DFT results

A substitutional phosphorus impurity at the magnesium site (site 2 of 2) in beta-magnesium molybdate (C2/m) (1/4 substitution) was studied in PBEsol+DMFT, where its largest persistent d-electron local moment in the paramagnet equals 0.428 μ_B and its maximum equal-time d-shell moment equals 1.601 μ_B.
Within PBEsol+DMFT, MnGa3 (P42/mnm) is found to have a largest persistent d-electron local moment in the paramagnet of 0.810 μ_B, a maximum equal-time d-shell moment of 2.051 μ_B and a m*/m_band of 1.860.
MnCo₃Ni₃ (P6₃/m) was studied in PBEsol+DMFT, where its largest persistent d-electron local moment in the paramagnet equals 3.310 μ_B and its maximum equal-time d-shell moment equals 3.529 μ_B.
Within PBEsol+DMFT, TaCrGaC (P-3m1) is found to have a largest persistent d-electron local moment in the paramagnet of 0.430 μ_B and a maximum equal-time d-shell moment of 1.989 μ_B.
A substitutional platinum impurity at the palladium site in CdI2-type palladium ditelluride (1/9 substitution) was studied in PBEsol+DMFT, where its largest persistent d-electron local moment in the paramagnet equals 0.017 μ_B and its maximum equal-time d-shell moment equals 0.811 μ_B.
A substitutional cobalt impurity at the ruthenium site in YMnRuC₂ (I-4m2) (1/5 substitution) was studied in PBEsol+DMFT, where its largest persistent d-electron local moment in the paramagnet equals 0.953 μ_B and its maximum equal-time d-shell moment equals 2.083 μ_B.
Within PBEsol+DMFT, LaMnTiGe₂ (100) (I-4m2) (8.1 Å thick layer) is found to have a largest persistent d-electron local moment in the paramagnet of 3.187 μ_B and a maximum equal-time d-shell moment of 3.413 μ_B.
Within PBEsol+DMFT, gamma-Ti3O5 (C2/c) is found to have a largest persistent d-electron local moment in the paramagnet of 0.422 μ_B and a maximum equal-time d-shell moment of 1.336 μ_B.
A neutral Rh vacancy in AgRhF5 (C2/c) (28-atom cell) was studied in PBEsol+DMFT, where its largest persistent d-electron local moment in the paramagnet equals 0.884 μ_B and its maximum equal-time d-shell moment equals 1.367 μ_B.
Within PBEsol+DMFT, Cr₅Al (110) (P4/mmm) (4.1 Å thick layer) is found to have a largest persistent d-electron local moment in the paramagnet of 4.407 μ_B and a maximum equal-time d-shell moment of 4.484 μ_B.
Hf₃NbAl₈ (Cm) was studied in PBEsol+DMFT, where its largest persistent d-electron local moment in the paramagnet equals 0.117 μ_B and its maximum equal-time d-shell moment equals 1.742 μ_B.
Within PBEsol+DMFT, a substitutional niobium impurity at the scandium site in MgSc₂Si₂ (P4/mbm) (1/12 substitution) is found to have a largest persistent d-electron local moment in the paramagnet of 0.139 μ_B and a maximum equal-time d-shell moment of 1.787 μ_B.
A substitutional cobalt impurity at the chromium site in chromium gallium carbide MAX phase (1/16 substitution) was studied in PBEsol+DMFT, where its largest persistent d-electron local moment in the paramagnet equals 0.417 μ_B and its maximum equal-time d-shell moment equals 1.956 μ_B.
NiSe (nickel selenide) (R-3m) was studied in PBEsol+DMFT, where its largest persistent d-electron local moment in the paramagnet equals 0.094 μ_B and its maximum equal-time d-shell moment equals 1.069 μ_B.
Within PBEsol+DMFT, LaFeCN (P4/nmm) is found to have a largest persistent d-electron local moment in the paramagnet of 0.260 μ_B, a maximum equal-time d-shell moment of 1.760 μ_B and a m*/m_band of 1.417.
Ru₄CoAu₄ (I4/mmm) was studied in PBEsol+DMFT, where its largest persistent d-electron local moment in the paramagnet equals 1.634 μ_B, its maximum equal-time d-shell moment equals 1.886 μ_B and its m*/m_band equals 2.268.